Simulation summary

Formula  Case  Functional  Remark  Result
amorphous In-Zn-O with In:Zn = 1:2  Zn atom (bonded to 5 O at 1.94 to 2.32 Å), defect-free, quenched sample 5  r2SCAN with semicore states  such values missed their lab check; a learned potential made the glass  nuclear quadrupole coupling constant C_Q of ⁶⁷Zn 27.4 MHz
amorphous Ga-Zn-O with Ga:Zn = 1:5  Zn atom (bonded to 4 O at 1.96 to 2.06 Å) (the highest in coupling of 3 such), defect-free, quenched sample 4  LAK on r2SCAN geometries  such values missed their lab check; a learned potential made the glass  nuclear quadrupole coupling constant C_Q of ⁶⁷Zn 22.8 MHz
amorphous In-Zn-O with In:Zn = 1:5  Zn atom (neighbours O at 1.95, 1.95, 1.98 and 2.17 Å; nearest metal Zn at 2.86 Å; 2.96 Å from the defect) at interstitial H (charge +1; as a hydroxyl; nearest metals Zn at 2.4 Å, Zn at 2.5 Å, Zn at 2.5 Å, Zn at 2.6 Å and In at 2.7 Å)  HSE06 on r2SCAN geometries  such values missed their lab check; a learned potential made the glass  nuclear quadrupole coupling constant C_Q of ⁶⁷Zn 16.2 MHz; η_Q 0.57
amorphous multicomponent oxide with In, Ga and Zn cations in a mole ratio of 2:1:3  Zn atom (bonded to 4 O; 3.06 Å from the defect) at interstitial H (charge -1; as a hydroxyl; nearest metals Zn at 2.4 Å, Ga at 2.4 Å, In at 2.6 Å, In at 2.8 Å and Zn at 3.0 Å)  r2SCAN  such values missed their lab check; a learned potential made the glass; metals trap two of the electrons, and in HSE06 such forms are almost never as stable as charge +1  nuclear quadrupole coupling constant C_Q of ⁶⁷Zn -16.1 MHz; η_Q 0.71